First-principles data

Within optB88-vdW, a 2D form of SnS2 (stannic sulfide) (two layers, turned 180°, S over S) is found to have a conduction band minimum below the vacuum level of 5.58 eV.
A 2D form of GaSe (gallium monoselenide) (two layers, parallel, Se over Se) was studied in rev-vdW-DF2, where its conduction band minimum below the vacuum level equals 4.27 eV.
A 2D form of InS (indium(II) sulfide) was studied in HSE06, where its conduction band minimum below the vacuum level equals 4.17 eV.